First-principles data

[HSEsol] As2HfNi, (100) slab, slab thickness of about 10 Å, indexed in the ordered cell, As atoms nearest the surface replaced with Sb: computed band-gap energy = 0.00 eV
[DFT-PBEsol] Cd4Mg2S4SeTe (space group #8): mean atomic volume = 26.1 A^3/atom
[AM05] Ba2SrCaSe2S2 (space group P2/m): computed band-gap energy = 2.03 eV
[DFT-r2SCAN] Ba2GaPd4Zn3 (space group #115), neutral Zn-on-Pd antisite defect (site 3 of 3), 30-atom supercell, elemental reference states: energy of formation = 1.06 eV
[EAM (force field)] Au5Cu3 (space group #123) (remark: without LO-TO splitting): highest-frequency Γ mode without LO–TO splitting = 189 1/cm
[DFT-HSE06] (110)-oriented Mg3Ni4Ti surface (space group #123), 4.2 Å thick film (remark: doubtful: it includes the strain energy of another functional's geometry): specific surface energy = 1.33 J/m²
[HISS] C2V3 (space group #167): N(E) within ~0.4 eV of EF = 0.378 states/eV per atom
[mBEEF] Ni5PdSe8 (space group #216): N(E) within ~0.4 eV of EF = 0.553 states/eV per atom
[DFT-r2SCAN] Rh3W (space group #194), Rh-site Si, 1 out of 18 (remark: doubtful): ΔE_sub = 0.01 eV
[DFT-r2SCAN] AgAuZr2 (space group #139), Ag-site Zn, 1 out of 8: unit-cell parameter a = 4.281 Å, unit-cell parameter c = 8.460 Å, average distance from the impurity site to the 12 nearest atoms = 2.991 Å, relative change in volume per atom = -0.368 %
[DFT-r2SCAN] D019 Ir3Mo, Mo-site Co, 16.7% Co-doped: N(E) within ~0.4 eV of EF = 0.588 states/eV per atom, spin polarization near the Fermi level = -9.44 %, net spin magnetic moment per cell = 3.374 μ_B, max. atomic spin moment ms = 2.283 μ_B
[DFT-r2SCAN] Al3In2P5 (space group #160): enthalpy of formation = -0.56 eV/atom
[PET-OMat-S (machine-learned potential)] TiCu2 (space group P63/mmc), (10-10) surface, 4.2 Å film: specific surface energy = 1.71 J/m²
[DFT-HSE06] ZnIn2SnO6 (space group R3), neutral Zn-on-In antisite (site 1 of 2), 40-atom cell: computed largest Eg near the Fermi energy = 2.493 eV, computed E_LUMO − E_HOMO = 0.000 eV, net spin magnetic moment per cell = 1 μ_B, max. atomic spin moment ms = 0.137 μ_B
[MACE-MPA-0 (machine-learned potential)] Al2Cd4Fe (space group #12): mean atomic volume = 19.1 A^3/atom
[DFT (LDA)] ZrCl (space group P-3m1): computed band-gap energy = 0.00 eV
[DFT-HSE06] B3Ru2 (space group #194), Ru-site Ga, 6.25% Ga-doped: N(E) within ~0.4 eV of EF = 0.152 states/eV per atom
[r2SCAN+D3(BJ)] HfSSe7Sn3 (space group #156), Se-site Sb (site 4 of 7), 1 out of 21: unit-cell parameter a = 3.784 Å, unit-cell parameter c = 24.95 Å, average distance from the impurity site to the 3 nearest atoms = 2.912 Å, relative change in volume per atom = 0.840 %
[DFT-PBEsol] Ni3O7Zn (space group #148): enthalpy of formation = -0.91 eV/atom
[DFT-r2SCAN] GaAl3PAs3 (space group Pmm2), neutral P-on-Ga antisite, 32-atom cell, from the pure elements: energy of formation = 2.89 eV
[DFT-HSE06] LaHS2 (space group P21/m), (110) surface, 10.1 Å film: electron affinity = 1.33 eV
[rVV10] BiSSbSe2 (space group #10): GH = 22.47 GPa, Young's modulus (Voigt–Reuss–Hill average) = 56.58 GPa, largest normal-mode wavenumber at the simulation cell's Brillouin-zone center = 211.1 1/cm, excess enthalpy over a mechanical mixture of R-3m Bi2SSe2 and R-3m Sb2SSe2 = 0.943 meV per atom, Poisson's ratio from the Hill-averaged bulk and shear moduli = 0.259
[BEEF-vdW] Co5Fe (space group #189), Fe-site Cu, 1 out of 6 (remark: doubtful: it includes the strain energy of another functional's geometry): ΔE_sub = 0.16 eV
[DFT-r2SCAN] AlTa2, (101) slab, t ≈ 10 Å, outermost Al atoms replaced with B: work function Φ = 3.61 eV